hexagonal Ga3 N8 V3 (space group P-6) by LDA => density of states within about 0.4 eV of the Fermi level 0.154 states/eV per atom
monoclinic ordered Sn0.5Ge0.5Se0.5Te0.5 (space group Pm), shear strain of +5.4% between the [100] and [010] directions by GW (G0W0 from PBEsol) => calculated smallest direct gap 0.836 eV
4H-SiC, (0001) plane strained biaxially by +0.8% by PET-MAD-S 1.6 (machine-learned potential) => energy relative to the unstrained cell 2.248 meV/atom, mean in-plane stress, positive in tension 4.291 GPa
tetragonal Co2 Ru1 Ta1 (space group P4/mmm) by LDA (remark: without LO-TO splitting) => top optical phonon 246 cm⁻¹
orthorhombic Ba1 Hf2 O6 Pb1 (space group Pmm2) by SevenNet-l3i5 (machine-learned potential) => energy of formation -2.97 eV per atom
Se2 Sn1, two-dimensional crystal by GGA-PBE => ionization potential 6.05 eV
perovskite TlMnF3 by r²SCANh => net moment 0.00 μB per atom
monoclinic Au1 In3 (space group C2/m), (001) plane strained biaxially by -2.25% by GGA-PBEsol => longest distance from In to its first shell of neighbours 3.495 Å, strain normal to the (001) plane 2.258 %